Calculated properties

With r2SCAN+rVV10, we obtain for an orthorhombic TaNi3(100)/orthorhombic GeSe(100) stack a shortest distance across of 2.38 Å and an interface dipole of 0.876 eV.

With r2SCAN+rVV10, we obtain for a cubic LuS(100)/tetragonal La2O2Te(102) stack a shortest distance across of 2.14 Å and an interface dipole of 0.764 eV.

With r2SCAN+rVV10, we obtain for a hexagonal V2AlC(0001)/cubic MgO(100) stack, coincidence cell 2 a shortest distance across of 2.41 Å and an interface dipole of 2.75 eV.

With r2SCAN+rVV10, we obtain for a cubic Li(100)/cubic CaO(100) stack, coincidence cell 2 a shortest distance across of 1.92 Å and an interface dipole of 2.00 eV.